DFT results

AlGaIn₂P₃Sb [Cm, No. 8] by GGA-PBEsol (remark: doubtful: the gap is so narrow that the bands may be inverted) => reciprocal of the direction-averaged inverse hole effective mass 0.117 m₀
GaAlCa₂Sb₂O₁₀ [C2, No. 5] by EV93 (remark: doubtful) => reciprocal of the direction-averaged inverse hole effective mass 2.276 m₀
RhMnTiGe [F4̄3m, No. 216] by r2SCAN meta-GGA => reciprocal of the direction-averaged inverse hole effective mass 0.322 m₀
SnCdGeO₄ [Pmc2₁, No. 26] by r2SCAN meta-GGA => reciprocal of the direction-averaged inverse hole effective mass 0.847 m₀
PtZrGe [F4̄3m, No. 216] by GGA-PBEsol => reciprocal of the direction-averaged inverse hole effective mass 0.394 m₀
CdLiNaI₄ [P2/m, No. 10] by OFR2 (remark: doubtful) => reciprocal of the direction-averaged inverse hole effective mass 0.956 m₀
In₂NaCsBr₄ [P2/m, No. 10] by BLYP => reciprocal of the direction-averaged inverse hole effective mass 0.997 m₀
Zn₂CdBeO₄ [R3m, No. 160] by PBEsol+U (remark: doubtful) => reciprocal of the direction-averaged inverse hole effective mass 0.771 m₀
NbVO5 [Pmn21] by rVV10 => reciprocal of the direction-averaged inverse hole effective mass 2.230 m₀, Voigt–Reuss–Hill shear modulus 42.14 GPa, Young's modulus E in the Hill approximation 113.3 GPa, max. Γ phonon freq. (computed cell) 943.8 cm⁻¹, Voigt-Reuss-Hill Poisson ratio ν_VRH 0.344, longitudinal sound velocity v_l (polycrystalline) 6.705 km s⁻¹
Al₄Ga₃Sb₇ [R3m, No. 160] by OFR2 => reciprocal of the direction-averaged inverse hole effective mass 0.130 m₀
CsCuTe [P63/mmc] by GGA-PBEsol => reciprocal of the direction-averaged inverse hole effective mass 0.174 m₀, Voigt–Reuss–Hill shear modulus 18.20 GPa, Young's modulus E in the Hill approximation 45.98 GPa, stiffness matrix element C11 72.44 GPa, stiffness matrix element C12 31.58 GPa
ZrSnBr₆ [R3̄, No. 148] by TASK (remark: doubtful) => reciprocal of the direction-averaged inverse hole effective mass 1.820 m₀
Zn₃CdO₄ [Pmm2, No. 25] by r2SCAN meta-GGA => reciprocal of the direction-averaged inverse hole effective mass 0.386 m₀
ZnCaPH [R3̄m, No. 166] by N12 => reciprocal of the direction-averaged inverse hole effective mass 0.295 m₀
K3RbPd2H4 [Amm2] by r2SCAN meta-GGA => reciprocal of the direction-averaged inverse hole effective mass 1.302 m₀, max. Γ phonon freq. (computed cell) 1691 cm⁻¹, E_mix (ref. Rb₂PdH₂ and K₂PdH₂, both I4/mmm) 4.322 meV per atom
Sr₄N₂HBr [R3̄m, No. 166] by GGA-PBEsol (remark: doubtful) => reciprocal of the direction-averaged inverse hole effective mass 2.865 m₀